{"formula": "Pb2TiHfO6", "sg": "Amm2", "xc": "PBEsol", "mh* (harmonic average over directions) [m0]": 0.540}
{"formula": "Mn2HfTiO6", "sg": "R3", "case": "ε_biax = +0.5% in the (0001) plane", "xc": "LDA", "computed electronic band gap [eV]": 0.69}